[HSE06-D3(BJ) on r2SCAN+rVV10 geometries] bilayer of GaSe-type Ga2SSe (Se-Ga-Ga-S from the bottom) on SnS2 in AbC BccB stacking, stacking listed bottom to top, anions in uppercase, layers strained to a common in-plane lattice constant (remark: not checked against measurements; sensitive to the layer spacing, which this method didn't relax): energy relative to AbC AbbA stacking = 2.01 meV per unit cell
[optB86b-vdW] a parallel bilayer of GaSe-type InS on SnSe2 in AbC BccB stacking, sites lettered from the bottom, anions in capitals, strained to a common lattice (remark: not checked against measurements; sensitive to the choice of valence shells): energy relative to AbC AbbA stacking = 5.93 meV per unit cell, interlayer spacing d (between the facing atomic planes) = 3.013 Å
[r2SCAN+rVV10] parallel bilayer of GaSe-type InS on ZrSe2 midway between AbC AbbA and AbC BccB stacking, stacking listed bottom to top, anions in uppercase, layers strained to a common in-plane lattice constant (remark: not checked against measurements): energy relative to AbC AbbA stacking = 22.37 meV per unit cell, interlayer spacing d (between the facing atomic planes) = 3.208 Å, electrostatic potential difference (vacuum above minus vacuum below) = 3.0 mV